RPBE predicts that lattice diffusion of Cl in Cu (remark: the same calculation in r2SCAN missed its lab check) has an activation energy including any defect formation of 1.24 eV.

GGA-PBEsol predicts that intergranular diffusion of Cu along the Σ9 (221)[1-10] symmetric tilt boundary in fcc Rh (remark: the same calculation in r2SCAN missed its lab check) has an activation energy including any defect formation (along [1-10]) of 1.98 eV, an activation energy including any defect formation (along [11-4]) of 2.31 eV, an activation energy in the easiest direction minus the bulk's of -1.81 eV and an activation energy in the easiest direction minus the bulk's, plus the segregation energy of -1.94 eV.

r²SCAN gives intergranular diffusion of W along the Σ13 (510)[001] symmetric tilt grain boundary of bcc Mo (remark: this method missed its lab check) an activation energy including any defect formation (along [001]) of 2.67 eV and an activation energy including any defect formation (along [1-50]) of 4.42 eV.

r²SCAN predicts that Pt diffusion in bulk hcp Ru (remark: this method missed its lab check) has an activation energy including any defect formation of 5.03 eV.

r²SCAN predicts that Zn diffusion in fcc Ir (bulk) (remark: this method missed its lab check) has an activation energy including any defect formation of 4.11 eV.

r²SCAN gives F diffusion along the Σ7 (321)[-111] symmetric tilt grain boundary in bcc W (remark: this method missed its lab check) an activation energy including any defect formation (along [-111]) of 0.41 eV, an activation energy including any defect formation (along [1-45]) of 3.25 eV, an activation energy in the easiest direction minus the bulk's of -0.54 eV and an activation energy in the easiest direction minus the bulk's, plus the segregation energy of -3.81 eV.

GGA-PBEsol predicts that Si diffusion along the coincidence interface of Mo(110) with Ti-terminated TiN(111) (matched at 14:13 surface cells, rotated by 0.8°, TiN strained by 0.2% and -2.7%) (remark: the same calculation in r2SCAN missed its lab check; an idealized interface) has an activation energy including any defect formation (along [-111]) of 3.87 eV and an activation energy including any defect formation (along [1-12]) of 3.87 eV.

r²SCAN gives N diffusion along the coincidence interface of Ru(0001) with N-terminated WC-type TaN(0001) (matched at 16:13 surface cells, rotated by 13.9°, TaN strained by 2.2% and 2.2%) (remark: this method missed its lab check; an idealized interface; some host atoms leave their sites in the lowest form) an activation energy including any defect formation (along [2-1-10]) of 1.46 eV, an activation energy including any defect formation (along [01-10]) of 1.46 eV, an activation energy in the easiest direction minus the bulk's of 0.45 eV and an activation energy in the easiest direction minus the bulk's, plus the segregation energy of -0.33 eV.